Simulation summary

compound & space group & system & functional & remark & result & observed \\
\hline
Zr3S2Se2Te2 & P3m1, #156 & - & rev-vdW-DF2 & - & calculated E_gap 0.00 eV & - \\
Sn3SiO8 & Immm, #71 & - & r2SCAN+rVV10 & doubtful: it includes the strain energy of another functional's geometry & ΔH_f -2.14 eV atom⁻¹ & - \\
Pb2CGe & R3m, #160 & - & PBEsol & without LO-TO splitting & highest Γ-point phonon frequency 474 cm^-1 & - \\
Ti3TaN & Pm-3m, #221 & - & SG4 & - & density of electronic states g(E) within roughly 0.2 eV on either side of the Fermi level 0.564 states/eV per atom & - \\
PbHfO3 & R-3, #148 & - & r²SCAN & - & static dielectric constant 14.0 & PbHfO3 (perovskite): static permittivity 100 \\
MnFe2Co & R-3m, #166 & - & r²SCAN & - & ΔH_f 0.09 eV atom⁻¹ & - \\
ZnCdHg2SeTe3 & Pmm2, #25 & - & PBEsol & - & v_t (polycrystal) 1.507 km s⁻¹; θ_D from elastic constants 160.3 K & - \\
Cd2SeTe & P3m1 & - & GW (G0W0 from r2SCAN) & - & calculated E_gap 1.14 eV & - \\
SnCdZn6Se8 & P-42m & - & PET-OMat-S (machine-learned potential) & - & lowest q = 0 optical phonon frequency ν_opt (minus sign if imaginary) -29.50 cm^-1 & - \\
SiH3Br & Cmc21, #36 & at 3 gigapascals & LDA & doubtful: it relaxed to a cell whose proportions differ from the given one's by over 8% & lowest q = 0 optical phonon frequency ν_opt (minus sign if imaginary) 60.89 cm^-1 & - \\
TiWAl & P63/mmc, #194 & - & SCAN+rVV10 & - & density of electronic states g(E) within roughly 0.2 eV on either side of the Fermi level 0.503 states/eV per atom & - \\
In7Sn2 & P-31m, #162 & -0.8% equibiaxial strain in (11-20) & r²SCAN & - & strain energy E_s 0.623 meV per atom; average in-plane stress (tensile positive) -0.543 GPa & - \\
IrNi2MgB & P4/mmm, #123 & - & PET-OMat-S (machine-learned potential) & without LO-TO splitting & highest Γ-point phonon frequency 710 cm^-1 & - \\
NbPdGe & P63/mmc, #194 & - & HSE06 & - & cell volume per atom 15.7 Å3/atom & - \\
Al4C2SSe & I-4, #82 & - & PBEsol & - & polarization-averaged long-wavelength refractive index 2.662 & - \\
Cd2STe & P-4m2, #115 & +2.4% [100] uniaxial strain & r²SCAN & - & cell volume per atom 30.2 Å3/atom & - \\
Sc3TiIn4 & I4/mmm & - & PBEsol & without LO-TO splitting & highest Γ-point phonon frequency 255 cm^-1 & - \\
WGe2 & I4/mmm, #139 & +2% equibiaxial strain in (001) & r²SCAN & - & cell length a 3.389 Å; cell length c 8.114 Å; mass per unit volume 11.72 g/cm³; average nearest-neighbor distance ⟨d_NN⟩ 2.666 Å; minimum first-shell distance around W 2.734 Å; longest W–neighbour distance in the first coordination sphere 2.741 Å & WGe2 (β, MoSi2 type, I4/mmm): a = 3.32, c = 8.192 Å (synthesised at high pressure); unstrained WGe2 (MoSi2 type, I4/mmm): density 12.1 g/cm³ (X-ray density, Ge-rich limit of homogeneity range, X-ray powder diffraction) \\
CoCN2 & P63/mmc & -3% biaxial strain in the (0001) plane & HSE06 & - & cell volume per atom 8.4 Å3/atom & - \\
LiSc2TaO6 & R3, #146 & +1.5% equibiaxial strain in (0001) & PBEsol & - & strain energy E_s 4.938 meV per atom; average in-plane stress (tensile positive) 4.554 GPa & - \\
CaH2 & Fm-3m, #225 & - & r²SCAN & without LO-TO splitting & highest Γ-point phonon frequency 972 cm^-1 & - \\
Ca2IrCdC & P4/mmm, #123 & - & SOGGA & - & cell volume per atom 19.8 Å3/atom & - \\
Cs2SrCaH6 & Fm-3m & - & HSE06 & - & calculated E_gap 4.09 eV & - \\
KClF6 & R-3, #148 & +1.5% [11-20] uniaxial strain & LDA & - & strain energy E_s 0.349 meV per atom; axial stress under uniaxial loading (tensile positive) 0.551 GPa & - \\